DFT results

Task: estimate the DFT-LDA result for the (110) facet of Ta9Nb2 (C2/m, monoclinic) (8.9 Å thick).
Answer: near-Fermi-level density of states (DOS, window half-width ≈ 0.2 eV) 1.216 states/eV per atom

Task: estimate the HSE result for the (100) facet of Ti2CuH2 (I4/mmm, tetragonal) (4.7 Å thick).
Answer: computed band gap E_g 0.00 eV

Q: What does r²SCAN give for TaW2MoAs6 (Cm, monoclinic)?
A: The lattice parameter a is 13.32 angstrom, the b lattice parameter is 3.341 angstrom and the unit-cell edge length c is 9.638 angstrom.

Task: estimate the GGA-PBEsol result for substitutional N on the S site in K2Li2SSe (P4mm, tetragonal) (1 of 4 replaced).
Answer: substitutional energy 5.10 eV

Task: estimate the GGA-PBEsol result for the (100) facet of Co2PtSi2 (P4/mbm, tetragonal) (9.9 Å thick).
Answer: vacuum work function 4.90 eV

Task: estimate the r²SCAN result for the (110) surface of Ca3ZrPd4 (P4/mmm) (4.8 Å film).
Answer: near-Fermi-level density of states (DOS, window half-width ≈ 0.2 eV) 0.510 states/eV per atom

Q: What does MACE-MPA-0 (machine-learned potential) give for a neutral Ga antisite on the P site (next to 1 Ga and 3 In) in In4Ga2P3Sb3 (C2, monoclinic) (24-atom cell, chemical potentials of the pure elements)?
A: The formation energy is 0.96 eV.

Task: estimate the HSE result for TaMnNi14 (P4/mmm, tetragonal).
Answer: largest single-site spin moment (m_max) 3.902 Bohr magnetons

Task: estimate the mBEEF result for Co3RuCu2Al6 (I4mm, tetragonal) (remark: doubtful: it includes the strain energy of another functional's geometry).
Answer: formation energy from the elements -0.61 eV/atom

Q: What does GGA-PBEsol give for a neutral Mn antisite on the Zn site (site 2 of 2) in MnAuZn2 (I-4m2, tetragonal) (32-atom cell, chemical potentials of the pure elements)?
A: The formation energy is 0.84 eV.

Task: estimate the GGA-PBEsol result for K3Na3BiSb (Cm, monoclinic).
Answer: average volume per atom 35.8 Å^3/atom

Task: estimate the r²SCAN result for the (100) facet of LuFeO3 orthoferrite (5.5 Å thick).
Answer: magnetic moment 1.00 μB per atom

Q: What does SevenNet-0 (machine-learned potential) give for Ca2RuRhO6 (C2/m, monoclinic)?
A: The formation energy from the elements is -1.78 eV/atom.

Task: estimate the GGA-PBEsol result for Co substituting for Zn (5-fold site) in Sr2Au4AgZn3 (C222) (1 in 9).
Answer: near-Fermi-level density of states (DOS, window half-width ≈ 0.4 eV) 0.482 states/eV per atom, spin polarization near the Fermi level -16.40 %, total spin magnetic moment of the cell 1.264 Bohr magnetons and largest single-site spin moment (m_max) 1.378 Bohr magnetons

Q: What does HSEsol give for substitutional W on the Ge site in stannite CZGeS (1 of 4 replaced)?
A: The computed max. energy gap near E_F is 0.872 eV, the computed occupied-unoccupied gap is 0.872 eV and the total spin magnetic moment of the cell is 2 Bohr magnetons.
In experiments on undoped Cu2ZnGeS4 (stannite, I-42m), the band gap is 2.25 eV (300 K, direct).

Q: What does DFT-LDA give for substitutional Zn on the Cu site (site 1 of 2) in Cu3BiSe4 (Pmn21, orthorhombic) (1 of 12 replaced) (remark: doubtful: it includes the strain energy of another functional's geometry)?
A: The substitutional energy is -0.91 eV.

Task: estimate the DFT-LDA result for substitutional Si on the Bi site in InBi (indium monobismuthide) (P4/nmm, tetragonal) (25% Si substitution).
Answer: near-Fermi-level density of states (DOS, window half-width ≈ 0.4 eV) 0.427 states/eV per atom

Task: estimate the r²SCAN result for substitutional S on the Se site in Sc4Sb3Se (Pmm2, orthorhombic) (1 of 4 replaced).
Answer: substitutional energy -0.11 eV

Task: estimate the HSE03 result for the (100) facet of KNa2VO4 (I-42m, tetragonal) (14.3 Å thick).
Answer: VBM depth below vacuum 6.91 eV

Q: What does BEEF-vdW give for Pt12Al3Ga (P-42m, tetragonal) (remark: doubtful: it includes the strain energy of another functional's geometry)?
A: The formation energy from the elements is -0.60 eV/atom.

Q: What does EAM (force field) give for TaFe2Pt (I-4m2) (remark: without LO-TO splitting)?
A: The highest optical phonon frequency at Γ is 226 cm^-1.

Task: estimate the GGA-PBEsol result for a neutral As monovacancy (site 1 of 6) in GaAl6As6Sb (R3m, rhombohedral) (42-atom cell, chemical potentials of the pure elements) (remark: doubtful).
Answer: formation energy 2.89 eV

Q: What does DFT-LDA give for the (110) facet of B2 YAl (10.1 Å thick) (remark: doubtful: it includes the strain energy of another functional's geometry)?
A: The specific surface energy is 1.30 J/m^2.

Task: estimate the GGA-PBEsol result for the (110) surface of bcc Fe (Im-3m) (11.8 Å film).
Answer: nearest-neighbor distance averaged over all atoms 2.403 angstrom, slab thickness between the outermost nuclei 9.829 angstrom and minimum interatomic distance 2.400 angstrom

Task: estimate the GGA-PBEsol result for the (100) facet of W2TiVO8 (Imm2, orthorhombic) (10.1 Å thick).
Answer: nearest-neighbor distance averaged over all atoms 1.887 angstrom, slab thickness between the outermost nuclei 9.295 angstrom and minimum interatomic distance 1.789 angstrom

Q: What does HSE give for ZrTiPt2Si2 (Pmc21, orthorhombic)?
A: The computed band gap E_g is 0.00 eV.

Q: What does GGA-PBEsol give for the (110) facet of Pt2Pd3Cu (P4/mmm, tetragonal) (5.8 Å thick)?
A: The specific surface energy is 2.05 J/m^2.

Q: What does SCAN+rVV10 give for Pt7Ag2 (P-31m)?
A: The near-Fermi-level density of states (DOS, window half-width ≈ 0.2 eV) is 1.027 states/eV per atom.

Q: What does GGA-PBEsol give for the (010) surface of RuCo5Al6 (Cmmm) (6.0 Å film)?
A: The near-Fermi-level density of states (DOS, window half-width ≈ 0.2 eV) is 1.134 states/eV per atom.

Q: What does HSE give for the (010) facet of In3Se2S2 (C2/m, monoclinic) (5.8 Å thick) (remark: doubtful: it includes the strain energy of another functional's geometry)?
A: The specific surface energy is 0.41 J/m^2.

Q: What does PBEsol+DMFT give for a neutral Al antisite on the Mn site in MnFe2Al (F-43m, cubic) (32-site supercell)?
A: The maximum long-time d-shell magnetic moment in the paramagnetic phase is 2.300 Bohr magnetons and the instantaneous d-shell moment (maximum over sites) is 2.883 Bohr magnetons.

Q: What does PBEsol+DMFT give for spinel mercury chromium selenide?
A: The maximum long-time d-shell magnetic moment in the paramagnetic phase is 3.275 Bohr magnetons and the instantaneous d-shell moment (maximum over sites) is 3.482 Bohr magnetons.